DFT results

Al4FeLa2Ge2 (I4/mmm, tetragonal) by r2SCAN → resistivity–mean free path product along the worst axis 71.1 ×10⁻¹⁶ Ω m², transport spin polarisation 23 %
C26H34N4 (P-1, triclinic) by r2SCAN+rVV10 shifted to the HSE06 gap → static refractive index n(0) 1.86, high-frequency dielectric constant 3.47, index of refraction at 589 nm 2.00, Δn (long-wavelength limit) 0.429, birefringence Δn at 589 nm 0.566, threshold energy for direct absorption of 1 per micrometer 2.32 eV
NiAg2SrF6 (P2_1/c, monoclinic) by r2SCAN+U → average Bader volume of Ag 19.2 Å^3, average Bader volume of Sr 16.3 Å^3, average Bader volume of Ni 8.7 Å^3, average Bader volume of F 13.4 Å^3
In2TmTlCl6 (R-3, rhombohedral) by r2SCAN+rVV10 → hole effective mass in the ab plane 3.1 m₀, m*h,∥c 6.6 m₀
PbNa2P2O7 (P-1, triclinic) by r2SCAN → energy above hull (E_hull) 0.0 meV atom⁻¹, energy of cohesion 4.94 eV/atom, mass per unit volume 4.48 g cm⁻³, formation energy with SOC -2.276 eV/atom
ordered TlI0.2Br0.8 (I4/mmm, tetragonal) by r2SCAN + SOC → valence-band spin-splitting energy 0.00 meV, valence-band spin-splitting strength αv 0.00 eV Å, conduction-band spin splitting 0.00 meV, spin-splitting coefficient αCB 0.00 eV Å
C15H13ClN2OS (P-1, triclinic) by r2SCAN+rVV10 → per-atom electron population of the occupied N(2p) states 3.7, band center ε_2p − E_VBM of occupied N states -5.09 eV, per-atom electron population of the occupied S(3p) states 4.4, band center ε_3p − E_VBM of occupied S states -1.12 eV, per-atom electron population of the occupied Cl(3p) states 5.1, band center ε_3p − E_VBM of occupied Cl states -3.34 eV
AgLaSi (P6_3/mmc, hexagonal) by r2SCAN → N_5d(EF) of La in states/(eV·La atom) 0.29, N_4f(EF) of La in states/(eV·La atom) 0.020, N_4d(EF) of Ag in states/(eV·Ag atom) 0.031, N_3p(EF) of Si in states/(eV·Si atom) 0.070
YKGeS3 (P2_1/m, monoclinic) by r2SCAN+rVV10 shifted to the HSE06 gap → static refractive index n(0) 2.47, high-frequency dielectric constant 6.09, index of refraction at 589 nm 2.75, Δn (long-wavelength limit) 0.453, birefringence Δn at 589 nm 0.886, threshold energy for direct absorption of 1 per micrometer 1.87 eV
CuAgZn2 (P4/mmm) by r2SCAN → hyperbolic bandwidth 0.00 eV, mean imaginary part of the interband dielectric function from 800 to 2500 nm 17
PuK3Sb2Te6 (C2/m, monoclinic) by r2SCAN+rVV10 → volume per atom 35.7 Å^3/atom
GaH2P3O10·2H2O (P2/c, monoclinic) by r2SCAN+rVV10 → avg. Bader charge (Ga) 2.14 e, avg. Bader charge (H) 0.65 e, avg. Bader charge (P) 3.90 e, avg. Bader charge (O) -1.48 e